Calculated properties

[DFT-r2SCAN] orthorhombic Ca8BiSbTe4Br2 (C222, orthorhombic): average volume per atom = 32.1 A^3/atom
[DFT-PBEsol] trigonal BaSrMgH6 (P3m1, trigonal): compression modulus = 45 GPa
[DFT (LDA)] trigonal Zr3Se2Te4 (P-3m1, trigonal), Sn-on-Zr substitution (next to 6 Te), 1 out of 12 (remark: doubtful: it includes the strain energy of another functional's geometry): substitution energy = 3.19 eV
[r2SCAN+SOC] triclinic Hf3MoC4 (P-1, triclinic), B-on-C substitution (next to 5 Hf and 1 Mo), 1 out of 16: D(E) averaged from about 0.4 eV below to about 0.4 eV above EF = 0.302 states/eV per atom
[HISS] tetragonal LaRhAsF(101) surface (P4/nmm, tetragonal), 10.9 Å thick film (remark: doubtful: it includes the strain energy of another functional's geometry): surface energy per unit area = 0.94 J/m²
[DFT-r2SCAN] CsCeCuS3 (Cmcm): calculated max. energy gap near EF = 0.821 eV, calculated energy gap between occupied and unoccupied states = 0.821 eV
[optPBE-vdW] monoclinic Y5Ir2O12 (C2/m, monoclinic): D(E) averaged from about 0.4 eV below to about 0.4 eV above EF = 0.400 states/eV per atom, degree of spin polarisation around EF = -4.02 %, largest atomic spin magnetic moment = 0.181 μB
[DFT-r2SCAN] monoclinic W3ReSSe7 (Pm, monoclinic), N-on-Se substitution (site 5 of 7), dopant: N, 14.3%: D(E) averaged from about 0.4 eV below to about 0.4 eV above EF = 0.140 states/eV per atom, net spin magnetization integrated over the cell = 0.000 μB, largest atomic spin magnetic moment = 0.000 μB